Simulation summary

With transition-state theory on rev-vdW-DF2//r2SCAN+rVV10, we obtain for the reaction GeCl4(g) → GeCl3* + Cl* (dissociative adsorption; the two halves go to facing atoms of two dimer rows) at whichever two nearby dimer atoms give the lowest path (bare Ge and bare Ge) on 2×1 reconstruction of the clean Ge(001) surface (2.56 nm² slab cell) (remark: r2SCAN+rVV10 missed its lab check on barriers; a barrierless path may exist) a log10 r (r in s⁻¹ per free site), from the gas phase at 1 Torr and 300 °C of 3.2, a log10 r (r in s⁻¹ per free site), from the gas phase at 1 Torr and 400 °C of 3.0, a log10 r (r in s⁻¹ per free site), from the gas phase at 1 Torr and 500 °C of 2.8, a log10 of the rate constant in s⁻¹ from the adsorbed state at 300 °C of 10.8, a log10 of the rate constant in s⁻¹ from the adsorbed state at 400 °C of 11.0 and a log10 of the rate constant in s⁻¹ from the adsorbed state at 500 °C of 11.2.
With transition-state theory on r2SCAN+rVV10, we obtain for the etch step (*Si)2(*SiH)Ge(OH) + H2O(g) → (*Si)(*SiH)Ge(OH)2 + *SiH (H2O breaking the Ge-Si back bond) on (100) surface of Si0.5Ge0.5 in the 2×1 reconstruction with one H at each end of every dimer (at the Ge atom initially bonded to one O (1.81 Å) and three Si (2.40, 2.42, 2.46 Å), 2.42 Å bond cleaved, 1.22 nm² surface cell) (remark: this method missed its lab check on barriers; one random arrangement of the alloy) a log₁₀ of the barrier-crossing rate (s⁻¹ per free site) from the gas phase at 25 °C and 1 Torr of -18.6, a log₁₀ of the barrier-crossing rate (s⁻¹ per free site) from the gas phase at 250 °C and 1 Torr of -9.9, a log₁₀ of the barrier-crossing rate (s⁻¹ per free site) from the gas phase at 600 °C and 1 Torr of -5.1, a log10 of the rate constant in s⁻¹ for reaction from the adsorbed state at 25 °C of -16.5, a log10 of the rate constant in s⁻¹ for reaction from the adsorbed state at 250 °C of -4.7 and a log10 of the rate constant in s⁻¹ for reaction from the adsorbed state at 600 °C of 1.6.
With transition-state theory on ωB97M-V//r2SCAN+rVV10, we obtain for the reaction N-InMe2* + NH3 → N-InMe(NH2)* + CH4 (co-reactant's ligand exchange; following N-H* + InMe3 → N-InMe2* + CH4; the grafted In is bonded to one N and two NH2 of the surface) on β-Si3N4(0001) terminated with 6.0 NH2 and 6.0 NH groups per nm² (1.50 nm² slab cell) (remark: r2SCAN+rVV10 missed its lab check on barriers) a log10 r (r in s⁻¹ per free site), from the gas phase at 1 Torr and 100 °C of -11.5, a log10 r (r in s⁻¹ per free site), from the gas phase at 1 Torr and 200 °C of -8.5, a log10 r (r in s⁻¹ per free site), from the gas phase at 1 Torr and 300 °C of -6.6, a log10 r (r in s⁻¹ per free site), from the gas phase at 1 Torr and 400 °C of -5.2, a log10 of the rate constant in s⁻¹ from the adsorbed state at 100 °C of -5.9 and a log10 of the rate constant in s⁻¹ from the adsorbed state at 200 °C of -2.0.
With transition-state theory on rev-vdW-DF2//r2SCAN+rVV10, we obtain for the etch step (*Si)3SiH + MeOH(g) → (*Si)3Si(OCH3) + H2(g) (MeOH replacing H) on Si(111) terminated with one H per outermost Si atom (lateral cell area of 1.15 nm²) (remark: r2SCAN+rVV10 missed its lab check on barriers) a log10 r (r in s⁻¹ per free site) from the gas phase at 1 Torr, 25 °C of -18.1, a log10 r (r in s⁻¹ per free site) from the gas phase at 1 Torr, 250 °C of -9.7, a log10 r (r in s⁻¹ per free site) from the gas phase at 1 Torr, 600 °C of -5.1, a log10 of the rate constant (s⁻¹) from the adsorbed state at 25 °C of -10.2 and a log10 of the rate constant (s⁻¹) from the adsorbed state at 250 °C of -1.0.
Calculations on the ligand transfer F* + BBr3 → Br* + BFBr2, which hands Br to a top Si atom (originally bonded to 3 O and 1 F) on α-cristobalite SiO2(101) with 4.9 F per nm² (1.63 nm² cell) with transition-state theory on rev-vdW-DF2//r2SCAN+rVV10 (remark: r2SCAN+rVV10 missed its lab check on barriers) yield a log10 r (r in s⁻¹ per free site) from the gas phase at 1 Torr, 150 °C of -13.0, a log10 r (r in s⁻¹ per free site) from the gas phase at 1 Torr, 250 °C of -10.5, a log10 r (r in s⁻¹ per free site) from the gas phase at 1 Torr, 350 °C of -8.7, a log10 of the rate constant (s⁻¹) from the adsorbed state at 150 °C of -4.2, a log10 of the rate constant (s⁻¹) from the adsorbed state at 250 °C of -1.2 and a log10 of the rate constant (s⁻¹) from the adsorbed state at 350 °C of 0.9.
With transition-state theory on HSE06-D3(BJ)//r2SCAN+rVV10 with a CCSD(T) cluster correction, we obtain for the reaction H(g) + CH3* → CH4(g) (abstraction by a radical) at a surface C atom on otherwise H-passivated 4H-SiC (000-1) surface (H adsorbed on a neighboring C atom, simulation cell of 0.98 nm²) (remark: r2SCAN+rVV10 missed its lab check on barriers) a log10 of the barrier-crossing rate in s⁻¹ per vacant site from the gas phase at 1100 °C and 1 Torr of 0.8, a log10 of the barrier-crossing rate in s⁻¹ per vacant site from the gas phase at 1350 °C and 1 Torr of 1.5 and a log10 of the barrier-crossing rate in s⁻¹ per vacant site from the gas phase at 1600 °C and 1 Torr of 2.1.
Calculations on the reaction SiHCl3(g) → SiHCl2* + Cl* (dissociative adsorption) at the two atoms of one dimer (bare Si and bare Si) on H-covered silicon (001) surface with 2×1 periodicity, apart from the reaction site, containing one subsurface Sb atom just under the reaction site (2.36 nm² slab cell) with transition-state theory on HSE06-D3(BJ)//r2SCAN+rVV10 (remark: r2SCAN+rVV10 missed its lab check on barriers; a lower path may exist) yield a log10 r (r in s⁻¹ per free site), from the gas phase at 1 Torr and 400 °C of 2.8, a log10 r (r in s⁻¹ per free site), from the gas phase at 1 Torr and 600 °C of 2.6, a log10 r (r in s⁻¹ per free site), from the gas phase at 1 Torr and 800 °C of 2.5, a log10 r (r in s⁻¹ per free site), from the gas phase at 1 Torr and 1000 °C of 2.4, a log10 of the rate constant in s⁻¹ from the adsorbed state at 400 °C of 9.9 and a log10 of the rate constant in s⁻¹ from the adsorbed state at 600 °C of 10.4.